[DFT-r2SCAN] cubic HfNbMoIr (F-43m): plasma frequency = 3.39 eV, rms Fermi velocity = 5.55 ×10⁵ m/s, resistivity times mean free path = 25.6 ×10⁻¹⁶ Ω m²
[r2SCAN+rVV10] orthorhombic CsBi2Cl7 (Cmmm): field gradient Vzz (Cs) = -3.75 ×10²¹ V/m², field gradient's asymmetry (Cs) = 0.93, quadrupole coupling size (Cs) = 0.311 MHz, highest NQR line (Cs) = 0.061 MHz, field gradient Vzz (Bi) = 11.1 ×10²¹ V/m², field gradient's asymmetry (Bi) = 0.85
[r2SCAN+rVV10] monoclinic C8H12Cl6N4O2Re (P2_1/c): electrons per atom (filled shells, Re 5d) = 4.9, band centre from the valence band top (filled shells, Re 5d) = -2.92 eV, electrons per atom (filled shells, C 2p) = 2.3, band centre from the valence band top (filled shells, C 2p) = -6.25 eV, electrons per atom (filled shells, O 2p) = 5.0, band centre from the valence band top (filled shells, O 2p) = -5.00 eV
[DFT-r2SCAN] Y5As4P (I4/m): band centre from the Fermi level (filled shells, P 3p) = -2.32 eV
[DFT-r2SCAN] orthorhombic ZnSc4Se3 (Cmmm): field gradient Vzz (Zn) = 4.88 ×10²¹ V/m², field gradient's asymmetry (Zn) = 0.09, quadrupole coupling size (Zn) = 14.4 MHz, highest NQR line (Zn) = 4.31 MHz
[DFT-r2SCAN] trigonal BiTiNbO6 (P-31c): bulk modulus = 153 GPa
[DFT-r2SCAN] monoclinic Fr3Rb2IO6 (C2/m): quadrupole coupling size (I) = 31.9 MHz, highest NQR line (I) = 9.54 MHz
[r2SCAN+rVV10 shifted to the HSE06 gap] KAgHgBr6 (P1): theoretical onset above band gap = 0.08 eV, onset of direct absorption at 10 per μm = 2.70 eV, direct absorption at 589 nm = 0.00 per μm, efficiency of an ideal solar cell 0.5 μm thick by direct absorption = 9.4 %
[DFT-r2SCAN] orthorhombic Ba3Pt4Ga4 (Cmcm): states at Fermi level with spin-orbit coupling = 0.42 per eV per atom
[DFT-r2SCAN] orthorhombic RbRa2BiO5 (Immm): mean Bader charge (Rb) = 0.85 e, mean Bader charge (Ra) = 1.58 e, mean Bader charge (Bi) = 2.50 e, mean Bader charge (O) = -1.30 e
[DFT-r2SCAN] orthorhombic SrCa4Mg2 (Cmmm) (remark: metallic, and in good metals electrons carry most of the heat): bulk over shear modulus = 2.47, longitudinal sound speed = 4.01 km/s, transverse sound speed = 2.06 km/s, mean sound speed = 2.30 km/s, Debye temperature = 202 K, minimum lattice thermal conductivity = 0.39 W/(m K)
[r2SCAN+rVV10] triclinic C24H30Dy2O18P6 (P-1): elastic constant (C45) = 4.8 GPa, elastic constant (C46) = -1.0 GPa, elastic constant (C56) = 1.5 GPa
[DFT-r2SCAN] orthorhombic LaNiAl2 (Cmcm): colour CIELAB (L*) = 78, colour CIELAB (a*) = 1, colour CIELAB (b*) = 2, colour CIELAB (C*) = 3
[DFT-r2SCAN] hexagonal CeCuPb (P6_3/mmc): density = 9.02 g/cm³
[DFT-r2SCAN] orthorhombic KBi3O4Cl2 (Amm2): field gradient Vzz (K) = 0.52 ×10²¹ V/m², field gradient's asymmetry (K) = 0.13, quadrupole coupling size (K) = 0.764 MHz, highest NQR line (K) = 0.383 MHz, field gradient Vzz (O) = -7.72 ×10²¹ V/m², field gradient's asymmetry (O) = 0.18
[r2SCAN+U] orthorhombic Ba4Fe2PtO10 (Cmce): net moment = 0.47 μB per atom